According to r2SCAN, an In atom (bonded to 6 O; to 5 O without the defect; 3.79 Å from the defect) at an O vacancy holding two H (charge 0; as two H on metals; the missing O was bonded to 2 Ga and 1 Zn; nearest metals Ga at 1.9 Å, Zn at 2.1 Å, Ga at 2.2 Å, In at 3.4 Å and Ga at 3.7 Å) in reduced-density amorphous InGaZnO4 (ρ = 5.24 g cm⁻³) (remark: not checked against measurements; a learned potential made the glass; with the core hole its sign may differ) has an In 1s binding energy shift in the initial-state approximation, relative to the In mean in the pristine film of 0.04 eV and an In 1s BE shift (initial state only, same atom, defective minus pristine) of -0.01 eV.